Simulation summary

a-TiO2 with a surface OH coverage of 4.1 per nm², reaction [C5H5N]H* + Ru(EtCp)2 → [C5H5N]Ru(EtCp)* + EtCpH (Ru(EtCp)2 = bis(ethylcyclopentadienyl)ruthenium) at a full inhibitor layer of pyridine (bound by pyridine + H* → C5H6N*; 1.4 per nm²), cell footprint 1.46 nm²
functional: optB88-vdW//r2SCAN+rVV10
remark: not checked against measurements; one patch of a glass that a learned potential made; the reference layer relaxed to a lower form
energy of the transition state with respect to the separated reactants: 1.38 eV
Ea from the adsorbed state: 2.58 eV
ΔE, separated reactants → adsorbed products: -0.24 eV
reaction energy between isolated reactants and isolated products: 0.50 eV

GaN(0001), with OH on three in four of the top Ga atoms and H2O on the rest, reaction O-H* + SiMe3(NMe2) → O-SiMe3* + HNMe2 (SiMe3(NMe2) = (dimethylamino)trimethylsilane), 1.05 nm² cell
functional: HSE06-D3(BJ)//r2SCAN+rVV10
remark: not checked against measurements; the polar slab has an unscreened field; the slab has a lower form
ΔE, separated reactants → adsorbed products: -0.97 eV
reaction energy between isolated reactants and isolated products: -0.66 eV
gaseous product desorption energy: 0.31 eV

gaseous MgCp(NHMe), name: (cyclopentadienyl)(methylamido)magnesium
functional: ωB97X-D3(BJ)
Mg Hirshfeld charge: 0.57 e
Hirshfeld charge on the Cp ligand: -0.20 e
Hirshfeld charge on the methylamido ligand: -0.36 e

F on O's site in amorphous In-Ga-Zn oxide (In:Ga:Zn = 2:1:1)
functional: hybrid DFT (HSE06)
remark: a learned potential made the glass; not checked against measurements
standard deviation σ of the site-resolved reaction energies for filling oxygen vacancies of charge 0 from ½F2 to give defects of charge +1 with the Fermi level at the bottom of the conduction band: 0.31 eV
standard deviation σ of the site-resolved reaction energies for filling oxygen vacancies of charge +2 from ½F2 to give defects of charge +1 with the Fermi level at the bottom of the conduction band: 0.43 eV

bilayer α-In2Se3 with oppositely polarized layers (tetrahedral sides inward) sliding from AcBbA BcCaB into AcBbA CaAbC registry, strain: -2% biaxial, stacking order: bottom → top, anions: uppercase
functional: r2SCAN+rVV10
remark: not checked against measurements; a layer's own planes slip at some shifts, so it may keep its form only by symmetry; a change to the β form may be easier than sliding
interlayer slip barrier: 17.34 meV per unit cell
area-normalised energy barrier to interlayer sliding: 1.285 meV Å⁻²

reaction H2* + Cl* → HCl* + H* on Al-terminated γ-TiAl(110)
functional: rev-vdW-DF2
remark: this method missed its lab check; a lower path, on which other bonds change too, may exist
activation barrier from reactants adsorbed at infinite separation: 1.49 eV

dissociative ionization of gas-phase PtCl2(CO)2 by electron impact to give PtCl(CO)2⁺ + Cl + 2e⁻
functional: B2GP-PLYP-D3(BJ)//ωB97X-D3(BJ)
remark: not checked against measurements
thermodynamic energy threshold E_thr at 0 K: 11.79 eV

nickel silicide (Ni3Si) in No. 221, O substituting for Si in an off-center position
functional: LAK + defect scattering theory
remark: not checked against measurements
Δρ0/c in the dilute limit: 34.2 μΩ cm per at.%

the reaction CH3O* → HCHO* + H* on Rh(111)
functional: RPBE//rev-vdW-DF2
activation energy (Ea) relative to the adsorbed reactant state: 0.68 eV

Ge–Si bond cleavage in Ge(SiH3)(OH)2-SiH3 (a cluster model of SiGe) by HF2⁻ in aqueous solution, adduct-free direct alternative to the lowest reaction path identified, at 1 M etchant with 3 more explicit waters
functional: r2SCAN-D4/SMD//B3LYP-D4
remark: this method missed its lab check; ωB97M-V's barriers for Ge and SiGe are far above those from measured etch rates
ΔG‡ at 25 °C (maximum rise in G from the reactants or any prior minimum): 127.9 kJ/mol

Si, Au_Si-Al_Si, spin-polarized, total moment 1 μB at charge state +1 and 2 μB at charge state 0
functional: HISS
remark: the spin is unsure; such values missed their lab check
vertical emission energy for recombination of a conduction band electron with the defect in charge state +1: 1.12 eV
vertical optical ionization energy, electron to the conduction band, initial charge state 0: 1.33 eV
Eem for hole capture at q = 0 (vertical, if radiative): 0.09 eV
optical ionization energy (vertical) for hole detrapping from charge +1: 0.30 eV

gas-phase dissociative electron attachment e⁻ + Si(OMe)3(StBu) → Si(OMe)3⁻ + StBu
functional: B2GP-PLYP-D3(BJ)//ωB97X-D3(BJ)
remark: not checked against measurements
thermodynamic energy threshold E_thr at 0 K: 2.74 eV

bare W(110) slab, reaction Hf(NMe2)4 → C8H23HfN4* + H* (by C-H scission; Hf(NMe2)4 = tetrakis(dimethylamido)hafnium) at a full inhibitor layer of N,N-dimethylaniline (bound by PhNMe2 → C8H10N* + ½ H2; 2.0 per nm²), 1.48 nm² surface unit cell, gas-phase pressure of 10 Pa
functional: transition-state theory on rev-vdW-DF2//r2SCAN+rVV10
remark: not checked against measurements; with estimated vibrations
Arrhenius activation energy referenced to the adsorbed state at 250 °C: 1.28 eV
log k (base 10, k in s⁻¹) for the surface reaction from the adsorbed state at 250 °C: -3.8
log10(k_−1/s⁻¹) for the reverse step at 250 °C: 5.3
log10 of the reactive sticking coefficient at 250 °C: -16.7

bare Mo(110), MoO2Cl2 adsorbed on a full inhibitor layer of pivalic acid (bound by tBuCOOH → C5H9O* + O* + ½ H2; 2.6 per nm²), 1.54 nm² cell
functional: r2SCAN+rVV10
remark: it binds more strongly between the inhibitors
minimum Mo(molecule)–H(inhibitor) distance: 2.97 Å
z(Mo, precursor) − z(top heavy atom, undisturbed layer): 1.9 Å
Q_Bader(adsorbate): -0.23 e

gas-phase dissociative attachment (e + BH2(AsH3) → AsH3 + BH2⁻)
functional: CCSD(T)//ωB97X-D3(BJ)
remark: not checked against measurements; a ground state's spin is unsure; the neutral has a lower form
thermodynamic energy threshold E_thr at 0 K: 0.78 eV

MoO2⁻ + Cl dissociation channel of electron attachment to an isolated MoO2Cl molecule
functional: r2SCAN-D4//ωB97X-D3(BJ)
remark: not checked against measurements
thermodynamic energy threshold E_thr at 0 K: 2.67 eV

a-InGaZnO4 (cooling rate 270 K/ps), Ga atom (bonded to 4 O at 1.83 to 1.84 Å), defect-free, melt-quenched sample 2
functional: HSE06 on r2SCAN geometries
remark: such values missed their lab check; a learned potential made the glass; the sign means little, as η is near 1
C_Q(⁷¹Ga): -13.8 MHz

the gas-phase protolysis NbI5 + N2H4 → Nb(NH2NH)I4 + HI
functional: transition-state theory with Eckart tunneling on r2SCAN-D4//ωB97X-D3(BJ)
remark: the same calculation in ωB97M-V missed its lab check on rates; overstated, as the saddle lies below the reactants
log10 of the bimolecular rate constant in cm³/(molecule·s) at 100 °C (high-pressure limit): -9.6
log10 of the bimolecular rate constant in cm³/(molecule·s) at 200 °C (high-pressure limit): -10.6
log10 of the bimolecular rate constant in cm³/(molecule·s) at 300 °C (high-pressure limit): -11.5
log10 of the bimolecular rate constant in cm³/(molecule·s) at 400 °C (high-pressure limit): -12.1

α-quartz SiO2 in No. 154, H_i-Mg_Si, charge 0, spin 1/2, about C1 symmetry, nucleus: Mg with 4 O at 1.80 to 1.99 Å, part of the defect, 1.89 Å from the atom with the most spin
functional: DD-PBE0 on HSE06 geometries
remark: the isotropic part lacks core polarization
²⁵Mg isotropic hyperfine coupling constant: 5.84 MHz
²⁵Mg axial hyperfine parameter b (A∥ = a + 2b): 0.12 MHz

reaction Co(acac)2* → Co(CH3C(O)CHC(CH2)O)(acac)* + H* on Si-terminated CoSi2(111), acac: acetylacetonate
functional: r2SCAN+rVV10//rev-vdW-DF2
remark: this method puts whole depositions too far uphill; may be bound too weakly, as this method favours another spin
energy of reaction with all species adsorbed separately: -0.21 eV

gaseous CFClBrI⁺, doublet, cation of: bromochlorofluoroiodomethane
functional: ωB97X-D3(BJ)
distance between C and F: 1.313 Å
distance between C and Cl: 1.702 Å
distance between C and Br: 1.944 Å
distance between C and I: 2.163 Å
Br–C–Cl angle: 115 °
Br–C–F angle: 111 °

Cu in No. 225, pulled along [100] under a steady isostatic pressure of 4 GPa, otherwise free to deform, stress and strain zeroed after pressurization
functional: DFT (r2SCAN)
remark: past the first instability in r2SCAN
true stress at 40% elongation: 31.9 GPa
true stress at 42.5% elongation: 31.6 GPa
true stress at 45% elongation: 31.2 GPa

a Si vacancy near the interface of pseudomorphic Si0.75Ge0.25 on Si(001), 7.6 Å into the Si0.75Ge0.25 from interface 1, at a site bonded to 1 Ge + 3 Si
functional: DFT (r2SCAN)
remark: one site in one model; one charge is only metastable; the same calculation in HSE06 missed its lab check
(+2/+1) charge transition level above the VBM of Si0.75Ge0.25: -0.25 eV
(+1/0) charge transition level above the VBM of Si0.75Ge0.25: -0.21 eV

gaseous SnMe2(NH2), name: amidodimethyltin
functional: ωB97M-V//ωB97X-D3(BJ)
tin 5p content of the orbital vacated by vertical electron removal: 45 %
tin 5s content of the orbital vacated by vertical electron removal: 17 %
nitrogen 2p content of the orbital vacated by vertical electron removal: 15 %
carbon 2p content of the orbital vacated by vertical electron removal: 12 %
hydrogen 1s content of the orbital vacated by vertical electron removal: 4 %
r.m.s. radius of the orbital that loses an electron on vertical ionisation: 2.0 Å